DFT results

Task: estimate the DFT (r2SCAN) result for Cl at the asymmetric 82° grain boundary (-1 3 -2)/(-1 0 1) in C54 TiSi2 (lowest arrangement found, 4.97 solute atoms per nm², with a the shortest axis and c the longest) (remark: not checked against measurements; the solute changed the boundary's structure; counted from an added atom in the bulk, though it's lower there on a host's site; a lower structure may exist).
Answer: segregation energy from an interstitial site in bulk TiSi2 (negative if bound) (mean per solute atom) -3.76 eV

Task: estimate the DFT (r2SCAN) result for interstitial C at the coincidence interface of C54 TiSi2(001) with N-terminated wurtzite AlN(000-1) (most stable interstitial site, one solute atom per 0.79 nm², matched at 4:9 surface cells, rotated by 0.1°, AlN strained by 2.5% and 1.9%, with a the shortest axis and c the longest) (remark: not checked against measurements; an idealized interface, with no sites tried inside the AlN).
Answer: ΔE for moving the solute from an interstitial site in bulk TiSi₂ to the segregation site (negative = downhill) -2.36 eV